Computed values

crystal, space group, theory, remark, mixing energy relative to Ba₂CaSnTe₄ and Ba₂CaGeTe₄ in the P2/m structure [meV atom⁻¹]
Ba4Ca2SnGeTe8, C2/m, rSCAN, doubtful: it includes the strain energy of another functional's geometry, 1.971